In2Al (P2_1/c, #14) / r2SCAN / ΔH_f: 0.02 eV per atom
RhGa3P2 (I-4m2, #119) / r2SCAN+rVV10 / ΔH_f: -0.52 eV per atom
Cu3ZnO4 (Cm, #8) / r2SCAN / ΔH_f: -0.95 eV per atom
MnSnVO6 (P2/c) / HSE06+D3 / ΔH_f: -2.00 eV per atom
SrSc2S4 (P21/m) / r2SCAN / ΔH_f: -2.30 eV per atom
YCrS3 (Pnma, #62) / r2SCAN / ΔH_f: -1.71 eV per atom
Co8(AsPO7)(P2O7)3 (P1) / r2SCAN+U / ΔH_f: -2.04 eV per atom
Zn3SnO5 (Pmn2_1, #31) / r2SCAN+rVV10 / ΔH_f: -1.74 eV per atom
NiSb2O4 (P2_1/c, #14) / r2SCAN+U+rVV10 / ΔH_f: -1.30 eV per atom
NbFeC2 (R-3m, #166) / r2SCAN / ΔH_f: 0.09 eV per atom
CoSiTe4 (P2/m, #10) / r2SCAN+rVV10 / ΔH_f: 0.05 eV per atom
CuMnFeO4 (P4_122, #91) / PBE0 / ΔH_f: -1.53 eV per atom
TlFeO(CO3) (Pca2_1, #29) / HSE06 / ΔH_f: -1.39 eV per atom
Li2Cu2O3 (P-1) / r2SCAN / ΔH_f: -1.31 eV per atom
MnTiTe2 (P-3m1, #164) / r2SCAN+rVV10 / ΔH_f: -0.44 eV per atom
ScW (P2/c, #13) / r2SCAN / ΔH_f: 0.17 eV per atom